Formula	Space group	Method	Remark	Energy of mixing from Ba2LiReO6 and Sr2LiReO6 in the Fm-3m structure [meV/atom]
BaSrLiReO6	F-43m	PBE	doubtful: the cell and its end members may not have kept one structure	6.838